Computed values

| compound | space group | system | method | remark | isotropic ²⁹Si hyperfine coupling a [MHz] | axial ²⁹Si hyperfine coupling b (A∥ = a + 2b) [MHz] |
|---|---|---|---|---|---|---|
| c-Si | - | Mn at an interstitial site, charge +1, spin 2, about C3v symmetry, nucleus: Si with 4 Si at 2.34 to 2.35 Å, 4.81 Å from the atom with the most spin, mean of 3 alike | PBEsol on HSE06 geometries | the isotropic part lacks core polarization | -2.57 | -0.97 |
| 4H-SiC | P63mc | complex of a F-for-C substitution and a N-for-C substitution, 4H polytype, charge +1, spin 1/2, on the hexagonal site of C and the quasi-cubic site of C, about C1 symmetry, nucleus: Si with 3 C at 1.86 to 1.90 Å, with the most spin | HSE06 | this charge is never the stable one; the isotropic part lacks core polarization | -409 | -53.2 |